Simulation summary

rhodium thermal ALD on Rh(111), metal precursor [RhCl(CO)$_2$]2, co-reactant NH$_3$, doses: 10 Pa for 2 s then 100 Pa for 10 s, with 5 s purges by a mean-field microkinetic model on RPBE//rev-vdW-DF2 (worse than guessing on published processes) (remark: this model missed its lab check; depends on steps whose barriers are unknown; the model has no sink for the precursor's carbon, so any that stays limits growth; unlimited, CVD-like growth from an endless supply of gas) -> net growth per cycle of rhodium at a deposition temperature of 200 °C 10 atoms/nm², net growth per cycle of rhodium at a deposition temperature of 300 °C 880 atoms/nm², net growth per cycle of rhodium at a deposition temperature of 400 °C 2700 atoms/nm²